DFT results

Within rVV10, Hf2S2SeTe (space group P3m1) (remark: without LO-TO splitting) is found to have a top zone-centre optical mode of 299 1/cm.
Be2Ge2P3Sb (space group C2) was studied in PET-OMat-S (machine-learned potential) (remark: without LO-TO splitting), where its top zone-centre optical mode equals 571 1/cm.